DFT results

RuNi2Cu (P-6m2) (-2.25% uniaxial strain along [1-100]) was studied in r²SCAN, where its density of states within about 0.2 eV of the Fermi level equals 1.004 states/eV per atom, its mean Fermi velocity equals 3.407 10⁵ m/s, its Drude plasma energy (mean over directions) equals 6.182 eV, its resistivity times mean free path, ρλ (mean over directions) equals 6.387 10⁻¹⁶ Ω m², its energy relative to the unstrained cell equals 4.407 meV/atom and its uniaxial stress, positive in tension equals -5.661 GPa.

tetragonal SrGaN (P4/nmm) (uniaxial strain ∥ [100]: -3%, transverse dimensions constant) was studied in optB88-vdW, where its density of states within about 0.2 eV of the Fermi level equals 0.169 states/eV per atom, its energy relative to the unstrained cell equals 5.795 meV/atom and its uniaxial stress, positive in tension equals -3.402 GPa.

Within r²SCAN+rVV10, cubic Zr3MnO (Pm-3m) (uniaxial strain ∥ [110]: -3%, transverse dimensions constant) is found to have a density of states within about 0.2 eV of the Fermi level of 0.699 states/eV per atom, a spin polarisation near the Fermi level of -29.40 %, a largest spin moment on one atom of 4.016 μB, an energy relative to the unstrained cell of 11.12 meV/atom and a uniaxial stress, positive in tension of -6.955 GPa.

Within r²SCAN+SOC, hexagonal HfAuZn4 (P6/mmm) is found to have a density of states within about 0.2 eV of the Fermi level of 0.343 states/eV per atom.

orthorhombic HgSnSe (Cmme) (under biaxial strain of -1% in the (001) plane) was studied in HSE, where its density of states within about 0.2 eV of the Fermi level equals 0.099 states/eV per atom.

orthorhombic zirconium digermanide (Fddd) was studied in r²SCAN, where its density of states within about 0.2 eV of the Fermi level equals 0.313 states/eV per atom.

hexagonal LaPd2Ag3 (P6/mmm) was studied in HSE, where its density of states within about 0.2 eV of the Fermi level equals 0.304 states/eV per atom.

Within HSE, trigonal SrMgAg2In2 (P-3m1) (under +3% shear between [1-100] and [0001]) is found to have a density of states within about 0.2 eV of the Fermi level of 0.372 states/eV per atom, an energy relative to the unstrained cell of 1.174 meV/atom and a shear stress of 0.488 GPa.